When HgAgCs2Br5 (Cmc21, No. 36) is calculated with r²SCAN+rVV10, the Vzz(Ag) is 6.71 ×10²¹ V/m² and the Ag-site field-gradient asymmetry parameter is 0.90.

We ran r2SCAN on CrPt2Si3 (Pmc21) and found that its ΔHf is -0.51 eV per atom.

We ran HSE06 on CoS2 (Pnnm, No. 58) and found that its calculated Eg (one spin channel) is 2.99 eV.

We ran r²SCAN+rVV10 on PaRbS3 (Pm-3m, No. 221) and found that its me* is 3.90 mₑ.